Computed values

crystal & system & functional & shortest H-Co bond length between adsorbate and surface [Å] \\
\hline
BH₃/CoSi₂(111) adsorption system, bare substrate with Si-Co-Si trilayer termination & not dissociated, surface concentration 0.91E14 cm-2 & vdW-DF2 & 1.66 \\